Calculations on Cu (Fm-3m) (-2.25% biaxial strain in the (001) plane) with SevenNet-0 (machine-learned potential) yield an energy relative to the unstrained cell of 5.176 meV/atom and a mean in-plane stress, positive in tension of -3.341 GPa.